We ran DFT-r2SCAN on HfZr$_{26}$P$_{27}$ (Fm$\bar{3}$m) and found that its formation energy from the elements is -1.5 eV atom⁻¹.

We ran r²SCAN+U on a neutral vacancy on the Mo sublattice (V$_{\mathrm{Mo}}$) in orthorhombic Al$_2$Mo$_3$O$_{12}$ (molybdenum-rich environment) and found that its ΔE$_f$ is 11.2 eV.

When Mn2GaAl (Pmmm) is calculated with DFT-r2SCAN, the density is 6.12 g cm⁻³, the decomposition energy (negative if stable) is -2 meV/atom, the energy of cohesion is 3.51 eV atom⁻¹ and the total density of states (TDOS) at E$_F$ is 0.33 per eV per atom.

We ran r²SCAN+rVV10 on PaOs$_3$ (Pm$\bar{3}$m) and found that its density is 20.18 g cm⁻³, its decomposition energy (negative if stable) is 107 meV/atom, its energy of cohesion is 8.28 eV atom⁻¹ and its total density of states (TDOS) at E$_F$ is 1.00 per eV per atom.